- Ag2SiSe3 (P21/c): r2SCAN bulk over shear modulus 2.61, longitudinal sound speed 3.16 km/s, transverse sound speed 1.59 km/s, mean sound speed 1.78 km/s, Debye temperature 183 K, minimum lattice thermal conductivity 0.42 W/(m K)